First-principles data

Calculations on O interstitial near the SiO2–Si(111) interface (d = 2.9 Å into a-SiO2 (interface 1), coordination 1 O + 1 Si for charge 0 and 2 Si for charge -2) with HSE06 (remark: one site in one model; shallow levels aren't counted; includes a wider rearrangement of the stack) yield a stable charge with the Fermi level at the VBM of Si of 0.00 e and a stable charge with the Fermi level at the CBM of Si of -2 e.
With HISS, we obtain for an O vacancy near the interface of HfO2/SiO2 on Si(001) (interface 3 (2nd SiO2/HfO2) + 1.8 Å into a-HfO2, site with 3 bonded Hf) (remark: one site in one model; shallow levels aren't counted; a lower structure may be missing) a stable charge with the Fermi level at the VBM of Si of 2 e and a stable charge with the Fermi level at the CBM of Si of 0.00 e.